Calculated properties

crystal	system	functional	remark	reaction energy per molecule relative to the uncoated surface and gas-phase molecules (negative = favorable) [eV]	area-normalized reaction energy with respect to the uncoated substrate and the vapor (negative values favorable) [eV/nm²]
bare α-Al2O3(1-102)	ordered monolayer of the sulfonic acid C10H5F17O3S (R-SO3H → RSO3* + H*, R = 1H,1H,2H,2H-perfluorodecyl, H* on a surface anion), 3.08 molecules per nm², 3 per cell	rev-vdW-DF2	not checked against measurements	-3.94	-12.1